Calculated properties

[rev-vdW-DF2] α-cristobalite SiO2(101) with 4.9 single silanols per nm², band of the O-H stretch of OH bonded to Hf and Sn (one mode per cell) at the reacting site after the step Sn-O-H* + HfCl4 → Sn-O-HfCl3* + HCl (earlier: SnCl4 binds at O-H and loses Cl as HCl, then H2O replaces the grafted group's Cl with OH, releasing HCl (three times)), 1.6 nm² cell (remark: not checked against measurements; the product may have lower forms): per-cell infrared absorption intensity for light polarized normal to the surface = 0.0 km/mol